monoclinic Cu<sub>2</sub>Ga<sub>2</sub>S<sub>3</sub>Se (C2), Cu-site Dy; HSE06 hybrid DFT (remark: further charges may be stable; 4f levels left out); transition level above valence band (+2/0) 1.32 eV; transition level below conduction band (+2/0) 0.61 eV
Bi3InSn2Se8 (C2/m), Sn on Bi's site, site 2a at 0 0 0; r2SCAN+rVV10 with HSE06 band edges (remark: further charges may be stable); transition level above valence band (+1/-1) 0.24 eV; transition level below conduction band (+1/-1) 0.41 eV
zinc blende BP (F-43m), B antisite on the P site; r2SCAN with HSE06 band edges (remark: further charges may be stable); transition level above valence band (-1/-2) 1.24 eV; transition level below conduction band (-1/-2) 0.73 eV
CaSi(BO3)2 (R-3), La on Ca's site; HSE06 hybrid DFT; transition level above valence band (-2/-3) 7.44 eV; transition level below conduction band (-2/-3) 0.41 eV
monoclinic BiI<sub>5</sub>Sr<sub>4</sub> (C2/m), Bi monovacancy; r2SCAN+rVV10 with HSE06 band edges (remark: further charges may be stable); transition level above valence band (+2/+1) 0.32 eV; transition level below conduction band (+2/+1) 1.66 eV; transition level above valence band (+1/0) 1.88 eV; transition level below conduction band (+1/0) 0.11 eV
monoclinic As<sub>3</sub>Cd<sub>2</sub>Ge<sub>2</sub>P (C2), P monovacancy; r2SCAN+rVV10 with HSE06 band edges; transition level above valence band (0/-1) 0.32 eV; transition level below conduction band (0/-1) 0.49 eV
α-PbO2-type GeO<sub>2</sub>, Ge-site Ga; r2SCAN with HSE06 band edges (remark: further charges may be stable); transition level above valence band (0/-1) 1.21 eV; transition level below conduction band (0/-1) 2.77 eV
InP, pair made of In-site Si and an In monovacancy; r2SCAN meta-GGA (remark: Si_In–v_In(+1) can rearrange into a lower defect; the host may rearrange around Si_In–v_In(+1); Si_In–v_In can rearrange into a lower defect); transition level above valence band (+1/0) -0.10 eV
rhombohedral As<sub>2</sub>Ga<sub>2</sub>O<sub>7</sub>Sr (R32), Sr-site Er; r2SCAN with HSE06 band edges (remark: The perfect crystal gains by a distortion that a defect or a carrier set off in another calculation, so it is probably unstable at 0 K, and these numbers are for the undistorted form; 4f levels left out); transition level above valence band (+1/0) 3.07 eV; transition level below conduction band (+1/0) 2.31 eV
rhombohedral Ca<sub>3</sub>O<sub>5</sub>Si (R3m), O-site Cl, Wyckoff site 3a, x = 0, y = 0, z = 0.83; r2SCAN with HSE06 band edges (remark: further charges may be stable; The perfect crystal gains by a distortion that a defect or a carrier set off in another calculation, so it is probably unstable at 0 K, and these numbers are for the undistorted form); transition level above valence band (+1/0) 4.75 eV; transition level below conduction band (+1/0) 0.07 eV
tetragonal AgCd<sub>2</sub>InS<sub>4</sub> (I-42m), Ag monovacancy; HSE06 hybrid DFT (remark: further charges may be stable); transition level above valence band (+1/-1) 0.17 eV; transition level below conduction band (+1/-1) 1.59 eV
alpha-Al<sub>2</sub>O<sub>3</sub> (R-3c), pair made of Al-site La and interstitial H; HSE06 hybrid DFT (remark: the host may rearrange around La_Al–H_i(+3)); transition level above valence band (+3/+2) 0.10 eV; transition level below conduction band (+3/+2) 8.01 eV
monoclinic Sc<sub>2</sub>Se<sub>3</sub> (C2/m), interstitial H; HSE06 hybrid DFT (remark: further charges may be stable); transition level above valence band (+1/-1) 1.29 eV; transition level below conduction band (+1/-1) 0.11 eV
triclinic FS<sub>2</sub>SbSr (P-1), S antisite on the F site, Wyckoff 2i, at 0.0 0.25 1.0 in direct coordinates; r2SCAN+rVV10 with HSE06 band edges (remark: further charges may be stable); transition level above valence band (+3/+1) 0.41 eV; transition level below conduction band (+3/+1) 1.65 eV; transition level above valence band (+1/-1) 1.45 eV; transition level below conduction band (+1/-1) 0.61 eV
rhombohedral Al<sub>3</sub>As<sub>5</sub>Ba<sub>3</sub> (R-3c), Ba-site Tm, Wyckoff site 6a, x = 0, y = 0, z = 0.25; r2SCAN+rVV10 with HSE06 band edges (remark: 4f levels left out); transition level above valence band (+1/0) 1.70 eV; transition level below conduction band (+1/0) 0.24 eV
cubic C (Fd-3m), S at a substitutional site; HSE06 hybrid DFT; transition level above valence band (+2/+1) 2.47 eV; transition level below conduction band (+2/+1) 2.84 eV; transition level above valence band (+1/0) 3.76 eV; transition level below conduction band (+1/0) 1.54 eV; transition level above valence band (0/-1) 5.21 eV; transition level below conduction band (0/-1) 0.09 eV
low-temperature Ag<sub>7</sub>PS<sub>6</sub> argyrodite, interstitial H; r2SCAN with HSE06 band edges; transition level above valence band (+1/-1) 1.48 eV; transition level below conduction band (+1/-1) 0.48 eV
orthorhombic Mg<sub>3</sub>O<sub>4</sub>Zn (Pmmm), Zn-site Li; r2SCAN with HSE06 band edges (remark: further charges may be stable); transition level above valence band (0/-1) 0.79 eV; transition level below conduction band (0/-1) 4.09 eV
monoclinic Bi<sub>2</sub>MgS<sub>4</sub> (C2/m), S monovacancy, Wyckoff 4i, at 0.17 0 0.68 in direct coordinates; HSE06 hybrid DFT (remark: further charges may be stable); transition level above valence band (+2/0) 1.34 eV; transition level below conduction band (+2/0) 0.99 eV
double perovskite Ba<sub>2</sub>NbO<sub>6</sub>Tm, Tm antisite on the Ba site; r2SCAN with HSE06 band edges (remark: further charges may be stable; 4f levels left out); transition level above valence band (+1/0) 3.91 eV; transition level below conduction band (+1/0) 0.59 eV
Ba2ZrTiO6 (Fm-3m), Mn on Zr's site; r2SCAN with HSE06 band edges (remark: further charges may be stable); transition level above valence band (+3/+2) 0.78 eV; transition level below conduction band (+3/+2) 3.09 eV; transition level above valence band (+2/0) 1.08 eV; transition level below conduction band (+2/0) 2.79 eV; transition level above valence band (0/-1) 2.29 eV; transition level below conduction band (0/-1) 1.57 eV
tetragonal AlCuTe<sub>4</sub>Zn<sub>2</sub> (I-42m), Te-site N; HSE06 hybrid DFT; transition level above valence band (0/-1) 0.05 eV; transition level below conduction band (0/-1) 2.20 eV
BaAgP3O9 (P212121), F on O's site, site 4a at 0.12 0.8 0.89; HSE06 hybrid DFT; transition level above valence band (+1/-1) 2.76 eV; transition level below conduction band (+1/-1) 2.37 eV
LiH (Fm-3m), Li vacancy; r2SCAN with HSE06 band edges; transition level above valence band (+1/-1) 1.58 eV; transition level below conduction band (+1/-1) 2.39 eV